Computed values

formula; symmetry; case; theory; remark; result
a-InGaZnO4 model prepared by cooling at 3 K/ps; -; "O atom (bonded to 1 In, 1 Ga and 1 Zn; 3.89 Å from the defect) at an O vacancy holding one H (charge +1; as H on metal; the missing O was bonded to 1 In, 1 Ga and 2 Zn; nearest metals Zn at 1.8 Å, In at 2.2 Å, Zn at 2.3 Å, Zn at 3.0 Å and Ga at 3.1 Å)"; r²SCAN; "not checked against measurements; a learned potential made the glass; without the cell's charged background, about 0.2 eV higher per unit of positive charge; with the core hole its sign may differ"; "ΔE_B(O 1s, initial state) with respect to the pristine-film O average -0.32 eV; initial-state O 1s core-level binding energy shift relative to the same atom in the defect-free structure 0.04 eV"
bare Ru(0001); -; "reaction [C5H14NSi]* + Ru(dmpd)2 → dmpd* + [C5H14NSi]Ru(dmpd)* (Ru(dmpd)2 = bis(2,4-dimethylpentadienyl)ruthenium) at a full inhibitor layer of (dimethylamino)trimethylsilane (bound by SiMe3(NMe2) → SiC5H14N* + ½ H2; 1.9 per nm²), 1.57 nm² cell, gas at 10 Pa"; transition-state theory on optB88-vdW//r²SCAN+rVV10; "not checked against measurements; from a constrained structure, not a true saddle; with estimated vibrations"; lg(k/s⁻¹) for the reaction starting from the adsorbed state, 250 °C -17.9
GaSb; F-43m; intrinsic stacking fault on (111), with 10×10²⁰ free electrons per cm³; r²SCAN; not checked against measurements; fault energy per unit area 41.5 mJ/m²
antipolar Pbca HfO2 co-doped with 12.5% Y on the cation sublattice and 6.25% F on the anion sublattice; -; no applied stress, one SQS realization with cell contents Hf28Y4O60F4; r²SCAN+rVV10; -; crystal volume per cation-sublattice site 33.79 Å3
bare ZrN(100); -; "surface Zr atom (bonded to 5 N; 0.1 Å below the surface's top heavy atom; one of 13 alike)"; RPBE ΔSCF on r²SCAN+rVV10 geometries; "its lab check passed, but had no case like this; its calibration, in a metal, may not carry over"; binding energy E_b of the zirconium 3d5/2 level with respect to the Fermi energy after calibration to one experimental line 179.78 eV
aqueous-phase scission of the silicon–oxygen bond in Si(OSiH3)3-OH (a molecular model for SiO2) by HCl; -; 3 more waters included explicitly, 1 mol dm⁻³ etchant with its components already associated, proceeds directly with no adduct; ωB97M-V/C-PCM//B3LYP-D4; "this method missed its lab check; the change with temperature is unreliable"; log10 of the reaction rate per bond in 1/s from the Eyring equation at 80 °C with the preassociated etchant complex at 1 M 0.3
fluorinated monoclinic HfO2(-111) with a surface F density of 18.3 × 10¹⁴ cm⁻²; -; "N atom (bonded to 2 C and Si, and to Hf of the surface; one of 2 alike) of intact adsorbed SiMe2(NMe2)2, areal coverage of 0.76 per square nanometer"; r²SCAN on r²SCAN+rVV10 geometries; "the surface is metastable, as it has a lower form; a bond of the surface opens"; "ground-state Bader charge of N -1.52 e; final-state partial charge on N from Bader analysis, including the charge of the core hole -1.32 e; number of electrons gained by the adsorbate on core-hole formation from Bader analysis, which overestimates the charge transfer 0.13; initial-state ΔBE(N 1s) range across like atoms (max − min) 0.34 eV"
a-InGaZnO (In:Ga:Zn = 1:1:2); -; "O atom (neighbours Zn at 1.92 Å (which has 4 O), Zn at 1.96 Å (3 O), In at 2.17 Å (5 O), In at 2.29 Å (6 O); 3.41 Å from the defect) at an O vacancy holding one H (charge -1; as H on metal; the missing O was bonded to 1 In, 1 Ga and 2 Zn; nearest metals Zn at 1.9 Å, Zn at 1.9 Å, In at 2.5 Å, Ga at 2.9 Å and In at 3.4 Å)"; HSE06 on r²SCAN geometries; "such values missed their lab check; a learned potential made the glass; it may ionize in a larger cell; metals trap two of the electrons, and in HSE06 such forms are almost never as stable as charge +1; includes a lasting rearrangement of the glass"; "C_Q(¹⁷O) 2.27 MHz; asymmetry parameter η of the electric field gradient tensor 0.24"
the reaction CHNC(CH3)NC* → CH3C(N)NC* + CH* on Ir(111); -; -; harmonic transition-state theory on RPBE//rev-vdW-DF2; -; "log10 k_f(200 °C) in s⁻¹ -1.3; log10 k_f(300 °C) in s⁻¹ 1.3; log10 k_f(400 °C) in s⁻¹ 3.1; log10 of the reverse rate coefficient in s⁻¹ per surface site at 300 °C, for unit coverages of the reacting species 2.0"
hexagonal MoP; -; -; r²SCAN + Boltzmann transport with electron-phonon scattering; this method missed its lab check on Hall coefficients for a constant mean free path; "ordinary R_H at 295 K (H ∥ a, low-field limit, negative if electron-like) 1.04 ×10⁻¹⁰ m³/C; ordinary Hall coefficient R_0 in the low-field limit (T = 295 K, H ∥ c, negative for electrons) -3.86 ×10⁻¹⁰ m³/C; 295 K ordinary Hall coeff. (low field, avg. over directions, − for electrons, + for holes) -0.592 ×10⁻¹⁰ m³/C; 295 K Hall mobility calculated from directional means (phonon scattering only) 5.4 cm2/V·s"
gaseous In(OH); -; name: hydroxoindium; ωB97X-D3(BJ); -; "Hirshfeld charge of the indium atom 0.36 e; hydroxo ligand Hirshfeld charge q(OH) -0.36 e"
the gas-phase dissociative ionization e⁻ + AlH(OSiH3) → Al(OSiH3) + H⁺ + 2 e⁻; -; -; B2GP-PLYP-D3(BJ)//ωB97X-D3(BJ); not checked against measurements; thermochemical onset at 0 K 14.98 eV
initially bare wurtzite ZnO (10-10) (4.5 nm⁻² O → S); -; cell area 1.34 nm²; RPBE//r²SCAN+rVV10; -; modification-induced vacuum level shift, measured against the potential deep inside the slab 0.68 eV
amorphous In-Zn oxide (In:Zn = 1:1); -; 36 Zn atoms, defect-free, quenched sample 4; r²SCAN; "not checked against measurements; a learned potential made the glass"; "atom-to-atom spread (1σ) of the initial-state Zn 1s shift 0.21 eV; most negative Zn 1s core-level binding-energy shift from the average (initial-state approximation) -0.52 eV; maximum initial-state Zn 1s binding-energy shift relative to the mean over these atoms 0.53 eV"
Si0.5Ge0.5(100)-(2×1), with one Cl on each dimer atom; -; "etch step (*Si)SiCl3 → *SiCl + SiCl2(g) (SiCl2 leaving; once the site has reacted with 2 Cl2), 1.22 nm² cell"; HSE06-D3(BJ)//r²SCAN+rVV10; "r2SCAN+rVV10 missed its lab check on desorption; a better way to the gas may need less; includes the strain of a crowded layer; one random arrangement of the alloy"; desorption energy of the volatile product 0.48 eV
wurtzite Al0.75Sc0.25N with Gd on 16.7% of the cation sites; -; stress-free, one quasi-random Al28Sc12Gd8N48 cell; HSE; the same calculation in r2SCAN+rVV10 missed its lab check; kt² 17.9 %
O vacancy with added N near the amorphous HfO2/amorphous InGa3Zn2O8 interface; -; within non-crystalline InGa3Zn2O8, 6.3 Å from interface no. 1; r²SCAN; "one site in one model; a nearby site is lower; a lower state of another sort isn't counted; a lower structure may be missing; not checked against measurements"; "passivation reaction energy referenced to N2 molecules, with the Fermi level at mid-gap of amorphous InGa3Zn2O8 (negative = exothermic) 1.12 eV; ΔE_pass for NH3 → passivated defect + 3/2 H2, E_F at midgap of a-InGa3Zn2O8 (negative = exothermic) 2.11 eV"
amorphous In-Ga-Zn oxide (In:Ga:Zn = 1:3:2); -; "H atom (of a hydroxyl; nearest O at 0.986 and 1.85 Å; its O has Zn at 2.04 Å (which has 4 O), In at 2.19 Å (6 O), In at 2.33 Å (5 O)) at interstitial H (charge -1; as a hydroxyl; nearest metals Zn at 2.5 Å, In at 2.7 Å, Ga at 2.8 Å, In at 2.8 Å and In at 3.0 Å)"; LAK on r²SCAN geometries; "such values missed their lab check, which had only other elements; a learned potential made the glass; metals trap two of the electrons, and in HSE06 such forms are almost never as stable as charge +1; includes a lasting rearrangement of the glass"; "nuclear quadrupole coupling constant C_Q of ²H 0.229 MHz; asymmetry parameter η of the electric field gradient tensor 0.03"
CH4* → CH3* + H* on Al/Ir-terminated IrAl(110); -; -; rev-vdW-DF2; this method missed its lab check; "transition-state energy relative to the adsorbed reactant 0.64 eV; transition-state energy referenced to the vapor-phase reactant 0.52 eV"
the gas-phase dissociative electron attachment e⁻ + O2CH → CO2⁻ + H; -; parent molecule: the neutral radical of the formato ligand; PBE0-D3(BJ)//ωB97X-D3(BJ); not checked against measurements; thermochemical onset at 0 K 0.01 eV
bare Pt(111); -; reaction HfCp2Me2 → Hf(C5H5)2Me* + Me* (HfCp2Me2 = bis(cyclopentadienyl)dimethylhafnium), 1.07 nm² cell; r²SCAN+rVV10; its electronic state is in doubt; "d_TS(Hf–C) of the bond cleaved in the reaction 3.34 Å; lower bound on the imaginary frequency along the reaction coordinate at the transition state 334 cm-1"
cubic Cu; Fm-3m, no. 225; unsupported 0.76-nm-thick nanosheet with (110) faces, made, thickness: 6 atomic layers, top-side adsorbate: ordered F at 5.5 atoms/nm², temperature: 300 K, transport direction: [001]; r²SCAN; not checked against measurements; "ballistic Landauer conductance per width 8.29 G₀/nm; ballistic electrical conductance divided by cross-section area 0.846 ×10¹⁵ S/m²; ballistic conductance per unit area normalised by its bulk value 0.765; CRTA conductivity divided by the bulk value at identical τ 0.555; ballistic conductance ratio G/G_clean (same crystallographic direction) 0.806"
the aqueous equilibrium H2O2 ⇌ HO2⁻ + H⁺; -; ligand, in any protonation state: peroxide; ωB97M-V/SMD//B3LYP-D4 with 12 explicit outer waters plus a DLPNO-CCSD(T) correction found without them; the method's mean absolute error on like measurements is 1.0 log units; pKa (25 °C) 10.7
bare Co(0001) slab; -; F atom (bonded to 3 Co of the surface) of reacted MoF6 (split into F5Mo (on Co) and F (on Co)), areal coverage of 1.19 per square nanometer; r²SCAN ΔSCF on r²SCAN+rVV10 geometries; "not checked against measurements; other products may be lower"; "F 1s binding energy shift relative to F bonded to Mo in gas-phase MoF6 (work function of the adsorbate-free surface added) -4.46 eV; initial-state contribution to the F 1s core-level shift relative to F bonded to Mo in gas-phase MoF6, with the work function of the adsorbate-free surface added -1.44 eV; final-state component ΔE_final of the F 1s shift from F bonded to Mo in MoF6 gas, after addition of the work function of the surface without adsorbate -3.02 eV"